Calculated properties

Crystal & Symmetry & Case & Functional & Remark & Computed E$_{gap}$ [eV] & experiment \\
\hline
InGa$_6$Sb$_7$ & R3m, rhombohedral & - & SCAN & - & 0.0 & - \\
MoS2 & - & sheet & HSE & - & 2.4 & - \\
CuHf & Pm$\bar{3}$m, cubic & - & GGA-PBEsol & - & 0.0 & - \\
YLuTa2O8 & C2 & +2.4% biaxial strain in the (001) plane & GGA-PBEsol & - & 4.1 & - \\
TiNb$_2$MoN$_4$ & P3m1, trigonal & -1% (11$\bar{2}$0) biaxial strain & revPBE & - & 0.0 & - \\
β-Si$_3$N$_4$ & - & initial structure: P63/m & GGA-PBE & - & 4.2 & Si3N4 (amorphous): band gap 5.0 eV (298 K) \\
Mg$_3$S$_2$Se & I4/mmm, tetragonal & - & revPBE & - & 2.6 & - \\
α-quartz SiO2 & P3221 & - & GW (G0W0 from PBEsol) & - & 8.8 & band gap 9.0 eV (quartz, approximate) \\
InGaSSe & P3m1, trigonal & +2.4% (0001) biaxial strain & HSE06@PBE & - & 0.5 & - \\
Hg$_2$Cd$_3$S$_4$Se & R3m, rhombohedral & lattice fixed to that of Hg$_2$Zn$_3$S$_4$Se & r²SCAN & - & 0.4 & - \\
LaCu2PS2 & I4/mmm & - & GGA-PBE & - & 0.0 & - \\
K2AgAsI6 & Fm-3m & at 2 GPa & GGA-PBE & doubtful: the gap is so narrow that the bands may be crossed or inverted & 0.1 & - \\